Al2Cu in I4/mmm, at 6 GPa by EAM (force field) => lowest optical phonon at the zone centre (negative if imaginary) 220.3 cm⁻¹
ordered Hf0.25Zr0.75O2 in I-42m, biaxial ε∥ = +2.25%, (001) plane by GGA-PBE => computed band gap 3.74 eV
BaMg2Bi2 in P-3m1 by PET-OMat-S (machine-learned potential) => formation energy -0.58 eV/atom
cubic Cs3Sb in Fm-3m, -1% [110] uniaxial strain by r²SCAN => mean electron effective mass 0.20 m_e
PbCl2 in P3m1 by r²SCAN+rVV10 => density 5.081 g/cm³, mean distance to the nearest neighbour 2.910 Å, lattice constant a 4.385 Å, lattice constant c 16.37 Å, mean distance from the Cl site to its 3 nearest neighbours 2.912 Å; vs experiment: PbCl2 (cotunnite, Pnma): density = 5.85 g/cm³
ordered Ta0.5Nb1.5CN in Pmm2, biaxial ε∥ = -1.5%, (100) plane by GGA-PBE (remark: doubtful: the k-mesh, or the interpolation on it, may be too coarse) => density of states within about 0.2 eV of the Fermi level 0.446 states/eV per atom
CsO3Cl in Pnma, biaxial ε∥ = +2.4%, (001) plane by r²SCAN => lattice constant a 14.38 Å, lattice constant b 6.159 Å, lattice constant c 5.071 Å, density 3.201 g/cm³, mean distance to the nearest neighbour 1.820 Å, shortest distance from Cs to its first shell of neighbours 3.144 Å; vs experiment: unstrained CsO3Cl (R3m): density = 3.57 g/cm³
CuAsTe2 in P-4m2 by DFT-LDA (remark: doubtful: it includes the strain energy of another functional's geometry) => formation energy 0.13 eV/atom